With SOGGA11, we obtain for Fe_Pd in Y2PdAu3Al4 (P-4m2) (substituted fraction x = 1/4) (remark: doubtful: it includes the strain energy of another functional's geometry) a ΔE_sub of 1.59 eV.
With GGA-PBEsol, we obtain for Br_S (next to 4 Cd) in ordered Cd0.8Zn0.2S0.8Te0.2 (I-4m2) (substituted fraction x = 1/12) a ΔE_sub of 0.87 eV.
With SG4, we obtain for Mg_In in LaPdIn4Ga2 (P4/mmm) (substituted fraction x = 1/16) a ΔE_sub of -0.33 eV.
With vdW-DF3-opt1, we obtain for In_Hg in Ag2HgSnSSe3 (Cm) (substituted fraction x = 1/4) (remark: doubtful: it includes the strain energy of another functional's geometry) a ΔE_sub of -0.54 eV.
With GGA-PBEsol, we obtain for Sr substituting for Ca in CaCu2O3 (Pmmn) (1 in 8) a ΔE_sub of 0.35 eV.
With BEEF-vdW, we obtain for P_Sn (next to 2 Ge and 2 Sn) in ordered Sn0.25Ge0.75 (P-1) (substituted fraction x = 1/8) (remark: doubtful: it includes the strain energy of another functional's geometry) a ΔE_sub of 0.01 eV.
With HSE, we obtain for Nb_Ti (next to 2 As and 10 Ti) in Ti3As (I-4) (substituted fraction x = 1/24) (remark: doubtful: it includes the strain energy of another functional's geometry) a ΔE_sub of 0.03 eV.
Calculations on Ba_Cs in ordered Cs0.5Rb0.5ZnP (P-3m1) (substituted fraction x = 1/4) with PET-OMat-S (machine-learned potential) yield a ΔE_sub of -0.31 eV.
With MS1, we obtain for Bi substituting for Cd (next to 3 S and 1 Se) in MgCd3S3Se (P1) (1 in 12) (remark: doubtful: it includes the strain energy of another functional's geometry) a ΔE_sub of 2.40 eV.
Calculations on Pd_Si (site 2 of 2) in silicon(IV) selenide (P2_1/c) (substituted fraction x = 1/8) with LDA (remark: doubtful: it includes the strain energy of another functional's geometry) yield a ΔE_sub of 1.96 eV.
Calculations on In_Zn in SrAgZnSi2 (I-4m2) (substituted fraction x = 1/5) with BLYP (remark: doubtful: it includes the strain energy of another functional's geometry) yield a ΔE_sub of 0.53 eV.
With r2SCAN+SOC, we obtain for Hg_Ag in Ca2AgIn (Fm-3m) (substituted fraction x = 1/8) (remark: doubtful: it includes the strain energy of another functional's geometry) a ΔE_sub of -0.81 eV.